dissociation of adsorbed HCOOH into adsorbed CHOH and O on Ru(0001) at an EtCp precoverage of 1.3 nm⁻², 1.59 nm² of surface per periodic cell | rev-vdW-DF2 | O-C distance in the transition state (breaking bond): 1.79 Å | magnitude of the transition state's imaginary frequency (rigid slab): 282 cm-1 | net Bader charge on the adsorbate in the transition state: -0.70 e | zero-point correction to the forward barrier: -0.03 eV
the reaction HCOOH* → CHOH* + O* on W(110) | rev-vdW-DF2 | O-C distance in the transition state (breaking bond): 1.92 Å | magnitude of the transition state's imaginary frequency (rigid slab): 286 cm-1 | net Bader charge on the adsorbate in the transition state: -1.16 e | zero-point correction to the forward barrier: -0.05 eV